First-principles data

| Crystal | Space group | System | Method | Result | expt. |
|---|---|---|---|---|---|
| ScGa2 | Imma | - | r²SCAN | density 5.77 g/cm³; energy relative to competing phases -17 meV/atom; cohesive energy 3.86 eV per atom; electronic density of states at the Fermi level N(E_F) 0.51 per eV per atom | - |
| gallium fluoride (GaF₃) | Pm3̄m, #221 | - | r²SCAN | formation enthalpy -2.87 eV per atom | GaF3 (hexagonal, R-3c): formation enthalpy = -1163 kJ/mol, or -3.0134 eV/atom |
| niobium thallium telluride Nb₅Tl₂Te₂ | P4/nmm, #129 | - | GGA-PBEsol | ⟨γ⟩_Wulff 0.43 J/m2; area fraction of the dominant facet family in the Wulff shape 72 %; Wulff shape flatness 4.98; elongation of the crystal's equilibrium form 1; sphericity of the Wulff shape 0.60; formation energy of a 5 nm nanoparticle -0.051 eV per atom | - |
| lithium nickel copper boride Li₃NiCu₄B₂ | P4/mbm, #127 | - | a learned potential, on a structure that the potential relaxed and DFT didn't | MLIP-relaxed volume (no DFT relaxation) 10.97 A^3/atom; E_f (MLIP energy and geometry, not DFT-relaxed) 0.064 eV per atom; MLIP energy above competing phases (MLIP-relaxed structure, no DFT relaxation) 201 meV/atom | - |
| neodymium gallate (NdGaO₃) | R3̄c, #167 | - | r²SCAN | density 7.58 g/cm³; energy relative to competing phases 12 meV/atom | NdGaO3 (orthorhombic, Pnma): density = 7.57 g/cm³ (single crystal) |
| (NH₄)₂Cd(NH₃)₂(C₂O₄)Cl₂ | P2/c, #13 | - | r²SCAN+rVV10 | V/N 9.4 A^3/atom | - |
| tetragonal TlInTe2 | I4/mcm | - | HSE06 | calculated electronic band gap 1.17 eV | band gap = 0.86 eV (indirect) |
| molybdenum nitride Mo₃N₄ | Pm3̄m, #221 | (100)-oriented surface | GGA-PBEsol | surface energy γ 1.03 J/m2 | - |
| CuSc3O6 | Ibca | - | r²SCAN | bulk elastic modulus 171 GPa | - |
| Li₂BiSbO₆ | C2, #5 | (001)-oriented surface, slab: large | the study of adsorption in HSE06 (starting from r²SCAN's structures) | E_ads of OH (HSE06) 2.57 eV | - |
| Zn3TeSe2 | Cc | - | r²SCAN+rVV10 | V/N 24.2 A^3/atom | - |
| manganese gold selenide MnAuSe₂ | P6₃/mmc, #194 | - | r²SCAN | bulk elastic modulus 58 GPa | - |
| Ca₂₃HgSb₈(BO₃)₈ | P3, #143 | (101̄1)-oriented surface | r²SCAN | surface energy γ 0.94 J/m2 | - |
| copper tantalum oxide Cu₃Ta₄O₁₂ | C2/m, #12 | (111)-oriented surface | r²SCAN | surface energy γ 0.61 J/m2 | - |
| cesium niobium oxide CsNb₃O₈ | Cmcm, #63 | - | r²SCAN | V/N 16.4 A^3/atom | - |
| In4GeTe4 | I-43m | - | HSE06 | calculated electronic band gap 1.51 eV | - |
| tungsten rhenium cobalt phosphide WReCo₂P₂ | Pmn2₁, #31 | compare: mixture | BEEF-vdW against the same mixture relaxed again | reaction energy for formation from competing phases with the BEEF-vdW functional 23 meV/atom | - |
| kappa-gallium oxide | Pna2₁, #33 | - | HSE06 | calculated direct band gap 4.28 eV; calculated band gap in the presence of spin-orbit coupling 4.28 eV | smallest direct gap = 4.9 eV (ε (κ)), band gap = 4.9 eV (κ) |
| calcium zinc nitride Ca₂ZnN₂ | I4/mmm, #139 | - | r²SCAN+rVV10 | shear elastic modulus 50 GPa; Young's modulus (Y) 126 GPa | - |
| PbSbF₇ | P2₁, #4 | - | r²SCAN | V/N 17.6 A^3/atom | - |
| silicon diselenide (SiSe₂) | P3̄m1, #164 | - | HSE06 | calculated electronic band gap 0.98 eV | SiSe2 (phase not stated): band gap = 2.4 eV |
| palladium aluminum oxide Pd₂AlO₆ | Pbcn, #60 | (130)-oriented surface | r²SCAN | surface energy γ 1.29 J/m2 | - |
| MgAs₂O₆ | P3̄1m, #162 | - | GGA-PBEsol | net magnetic moment μ 0.00 μ_B/atom | - |
| yttrium nickel silicide YNiSi | Pnma, #62 | - | r²SCAN | net magnetic moment μ 0.00 μ_B/atom | - |